Calculated properties

*Co(C₂H₅)Cl + *H → *CoCl + *C₂H₆ on the mixed Al/Co-terminated CoAl(110) surface by optB88-vdW//rev-vdW-DF2 (remark: this method puts whole depositions too far uphill; the program warned about an electronic state) -> reaction energy with each species adsorbed separately -0.12 eV